DFT results

formula, space group, case, theory, remark, result
B1 YSb, -, lattice fixed to that of USb, HSE06, -, calculated band-gap energy 0.00 eV
CuBi2F8, C2/m, -, PBEsol, -, cell volume per atom 13.8 Å3/atom
Co5Pd2Ni5, C2/m, -3% biaxial strain in the (010) plane, r2SCAN, -, lattice parameter along the a axis 10.21 Å; unit-cell edge length b 3.757 Å; cell parameter along the c axis 7.764 Å; crystal density 9.954 g/cc; mean NN distance 2.376 Å; smallest first-neighbour distance of nickel 2.328 Å
triclinic Cd₂PbSnBr₄I₄, "P1̄, #2", ε_biax = +1.5% in the (100) plane, HSE06, -, CBM effective mass 0.37 m₀
hexagonal ordered ZrPtGa₀.₅Al₀.₅, "P6̄m2, #187", sheared by +4.5% between the [11̄00] and [0001] axes, r2SCAN, -, mean NN distance 2.693 Å; smallest first-neighbour distance of zirconium 2.916 Å; maximum distance from Zr to its first-shell neighbors 3.044 Å
orthorhombic Zn₃Cu₄, "Immm, #71", at p = 2.5 GPa, PBEsol, -, cell volume per atom 11.9 Å3/atom
rhombohedral CuPdPt₂Sc₄, "R3̄m, #166", -, r2SCAN, -, average DOS within approximately ±0.2 eV of the Fermi level 0.573 states/eV per atom
Li2O8IBr, I-4m2, -, M11-L, doubtful, hole conductivity effective mass (directional harmonic mean) 4.258 m₀
MgAg2MnO4, P2/m, -2.25% biaxial strain in the (001) plane, mBJ, -, magnetic moment 0.38 μB/atom
tetragonal CdCaO₂, "P4/mmm, #123", -, rSCAN, doubtful: it includes the strain energy of another functional's geometry, heat of formation -2.28 eV per atom
orthorhombic ZnPb₂S₃, "Immm, #71", -, LDA, -, cell volume per atom 21.5 Å3/atom
monoclinic Sn₂Au₃Co₃, "Pm, #6", [010] axis strained uniaxially by +2%, r2SCAN, -, magnetic moment 0.00 μB/atom
rhombohedral Ni₉ScMg₂, "R3̄m, #166", ε_biax = +2% in the (0001) plane, GAM, -, magnetic moment 0.25 μB/atom
orthorhombic Co₂PtFe₂Mn, "Cmmm, #65", -, PBEsol, -, heat of formation -0.02 eV per atom
rhombohedral BiSr₃O₆, "R3̄, #148", [0001] axis strained uniaxially by +0.5%, PBEsol, -, cell volume per atom 16.4 Å3/atom
ZrPt2S6, C2/m, "-1.5% uniaxial strain along [010], other dimensions held", CAM-B3LYP, -, calculated band-gap energy 4.74 eV
trigonal WNbSe₂Te₂, "P3m1, #156", -, r2SCAN+rVV10, -, lattice parameter along the a axis 3.502 Å; cell parameter along the c axis 27.19 Å; crystal density 7.935 g/cc; mean NN distance 2.650 Å; smallest first-neighbour distance of tellurium 2.718 Å; maximum distance from Te to its first-shell neighbors 2.794 Å
orthorhombic Cl₃F, "Cmc2₁, #36", -, LDA, -, calculated band-gap energy 2.50 eV
Al2SSe2, I41md, -1.2% uniaxial strain along [110], PBE0, -, calculated smallest valence-to-conduction band gap at the same k-point 4.273 eV
rhombohedral ordered GaAs₀.₃₇₅Sb₀.₆₂₅, "R3m, #160", -, r2SCAN, -, heat of formation -0.28 eV per atom
triclinic Si₄AsN₃O₂, "P1, #1", "ordered, space group P1, 42% unlike pairs", PBEsol, -, cell volume per atom 13.2 Å3/atom
orthorhombic V₂MgO₅, "Cmcm, #63", [001] axis strained uniaxially by -1.2%, r2SCAN, -, CBM effective mass 2.77 m₀
monoclinic Sn₂Ga₆Cu₃Ca₃Si, "C2, #5", at p = 9 GPa, r2SCAN, -, maximum distance from Ga to its first-shell neighbors 2.638 Å; volumetric strain -9.902 %
cubic Li₇Nb, "Fm3̄m, #225", -, r2SCAN, "doubtful: a missing or small moment may come from starting with too little spin, or none", average DOS within approximately ±0.2 eV of the Fermi level 1.490 states/eV per atom
Pb2SnHg2Te5, R3m, -, r2SCAN, -, cell volume per atom 31.7 Å3/atom
cubic SiCl₄, "I4̄3m, #217", at p = 1 GPa, HSE06+D3, -, cell volume per atom 30.5 Å3/atom
rhombohedral Ti₂YLiO₆, "R3, #146", [112̄0] axis strained uniaxially by -0.5%, HSE06, doubtful, hole conductivity effective mass (directional harmonic mean) 5.901 m₀
trigonal ordered HfSnS₃.₅Se₀.₅, "P3m1, #156", -, LDA, -, CBM effective mass 0.49 m₀
rhombohedral ordered Ge₀.₇₅Sn₀.₂₅Se₀.₂₅Te₀.₇₅, "R3m, #160", -, PBEsol, -, cell volume per atom 26.2 Å3/atom
Ba2CoAuN2, Pmmm, -, TASK, -, average DOS within approximately ±0.4 eV of the Fermi level 0.359 states/eV per atom; maximum local spin moment 1.650 Bohr magnetons
orthorhombic Mn₂Ba₃O₇, "Imm2, #44", -, PBEsol, -, average DOS within approximately ±0.4 eV of the Fermi level 0.207 states/eV per atom; DOS spin polarization near EF 96.65 %; maximum local spin moment 2.625 Bohr magnetons
hexagonal HfV₄SiN₂, "P6̄m2, #187", -, LDA, -, average DOS within approximately ±0.2 eV of the Fermi level 0.849 states/eV per atom